[PBEsol on HSE06 geometries] o-HfO₂ (space group Pca2₁, No. 29), Si incorporated on the Hf sublattice neighboring Si incorporated on the Hf sublattice, charge +1, spin 1/2, about C1 symmetry, nucleus: O with 1 Si at 1.76 Å and 2 Hf at 2.17 to 2.29 Å, 2.23 Å from the atom with the most spin (remark: a lower, rearranged state exists; the electron may be partly the host's own): isotropic ¹⁷O hyperfine coupling a = -29.6 MHz, axial ¹⁷O hyperfine coupling b (A∥ = a + 2b) = -42.5 MHz, quadrupole coupling eQVzz/h of ¹⁷O = -2.53 MHz, net spin on the atom (in its Voronoi cell) = 0.264 electrons
[HSE06 hybrid DFT] alpha-Al2O3 (space group R-3c), Ca on Al's site next to Zr on Al's site, charge -1, spin 1/2, about C3 symmetry, nucleus: O with 4 Al at 1.86 to 1.98 Å, 3.42 Å from the atom with the most spin, mean of 3 alike: isotropic ¹⁷O hyperfine coupling a = -4.40 MHz, axial ¹⁷O hyperfine coupling b (A∥ = a + 2b) = -0.70 MHz, quadrupole coupling eQVzz/h of ¹⁷O = 2.25 MHz, field-gradient asymmetry η = 0.41, net spin on the atom (in its Voronoi cell) = 0.011 electrons, net p spin on the atom (in its PAW sphere) = 0.002 electrons